Simulation summary

compound	functional	work of separation [J/m²]	shortest distance across [Å]	interface dipole [eV]
P4/nmm BiOBr(001) on P42/mnm TiO2(100)	r²SCAN+rVV10	0.186	2.94	0.0680